{"compound": "zinc-blende AlAs", "space_group": "F-43m", "system": "vacancy of As next to interstitial H, charge 0", "method": "r2SCAN meta-GGA", "remark": "such values missed their lab check, which had only other elements; one k-point can split like atoms by about 0.3 eV", "initial-state ΔEB(Al 2p), defective minus perfect crystal, for a single atom 2.0 Å from the defect centre (lower signed value of 2 site types there) [eV]": 0.50, "initial-state chemical shift of the aluminum 2p binding energy, referenced to the perfect lattice, for the atom with the higher value of 2 distinct kinds lying 2.0 Å from the centre of the defect [eV]": 0.57, "initial-state Al 2p BE shift vs. the perfect crystal (avg. of 2 atoms, 2.6 Å from defect center) [eV]": 0.03, "initial-state Al 2p BE shift vs. the perfect crystal (avg. of 2 atoms, 4.2 Å from defect center) [eV]": -0.03, "initial-state Al 2p BE shift vs. the perfect crystal (avg. of 2 atoms, 5.4 Å from defect center) [eV]": -0.16}
{"compound": "alpha-Al2O3", "space_group": "R-3c", "system": "interstitial Ag, charge +1", "method": "r2SCAN meta-GGA", "remark": "such values missed their lab check, which had only other elements; metastable, as the same atoms form a lower defect", "initial-state Al 2p BE shift vs. the perfect crystal (avg. of 2 atoms, 2.3 Å from defect center) [eV]": 0.86, "initial-state Al 2p BE shift vs. the perfect crystal (avg. of 4 atoms, 2.8 Å from defect center) [eV]": 0.57, "initial-state Al 2p BE shift vs. the perfect crystal (avg. of 2 atoms, 2.9 Å from defect center) [eV]": 0.56}
{"compound": "wurtzite AlN", "space_group": "P63mc", "system": "Ca on Al's site next to a vacancy of N, charge -2", "method": "r2SCAN meta-GGA", "remark": "such values missed their lab check, which had only other elements", "initial-state Al 2p core-level binding energy shift relative to the pristine crystal for an atom 2.2 Å from the defect center [eV]": -0.85, "initial-state ΔEB(Al 2p), defective minus perfect crystal, for a single atom 2.3 Å from the defect centre (lower signed value of 2 site types there) [eV]": -1.40, "initial-state chemical shift of the aluminum 2p binding energy, referenced to the perfect lattice, for the atom with the higher value of 2 distinct kinds lying 2.3 Å from the centre of the defect [eV]": -1.12, "initial-state Al 2p core-level binding energy shift relative to the pristine crystal for an atom 2.9 Å from the defect center [eV]": -1.13, "initial-state Al 2p BE shift vs. the perfect crystal (avg. of 2 atoms, 3.3 Å from defect center) [eV]": -1.02}